rev-vdW-DF2 gives trigonal WSeTe (P3m1) an average v$_{F}$ of 3.377 10⁵ m/s.